crystal	symmetry	case	functional	remark	surface energy [J/m^2]
Lu5Zr2TiN8	P-3m1	(10-15) surface	r2SCAN meta-GGA	-	1.46
BaHfS3	Pnma	(010) surface	r²SCAN+rVV10	may be polar	0.78